rhombohedral Au₂GeBi (R3̄m) by DFT (r2SCAN) -> C_abs/V of a small sphere in water (400–700 nm) 7.4 μm²/μm³, C_abs/V of a small sphere in water (700–1350 nm) 1.9 μm²/μm³
CrB-type ThRu by DFT (r2SCAN) -> density of electronic states at εF 0.60 per eV per atom
hexagonal Ca₃PdIn₃Ge₂ (P6̄2m) by DFT (r2SCAN) -> E_form -0.71 eV per atom
Sr3CaPd (C2/m) by DFT (r2SCAN) -> density of electronic states at εF 0.62 per eV per atom
hexagonal LaMgPd (P6̄2m) by DFT (r2SCAN) -> shear elastic modulus 20.9 GPa, elastic modulus (E) 56.4 GPa, Poisson's ratio ν 0.35, mass per unit volume 6.21 g cm⁻³, bulk modulus under hydrostatic loading 62.4 GPa, universal anisotropy factor AU 0.42
tetragonal CaLa₂As₂ (P4/mbm) by r2SCAN+rVV10 -> ε″ (interband, 3 eV) 12, ε″ (interband, 5 eV) 8.7
monoclinic HgSn₂Bi₂ (C2/m) by hybrid DFT (HSE06) -> calculated band gap 0.00 eV
Pd3PtB2 (Pm) by DFT (r2SCAN) -> elastic modulus c44 48.7 GPa, elastic modulus c55 99.4 GPa, elastic modulus c66 43.4 GPa, elastic modulus c15 12.1 GPa, elastic modulus c25 5.8 GPa, elastic modulus c35 11.4 GPa